r2SCANh predicts that Al5Mg3ScC6 (P31m) (remark: without LO-TO splitting) has a top optical phonon of 716 cm-1.